Calculated properties

compound  space group  functional  min. optical phonon freq. at Γ (imag. as negative) [1/cm]
tetragonal CdGe₂Ir₂  I4/mmm  PBEsol  45.54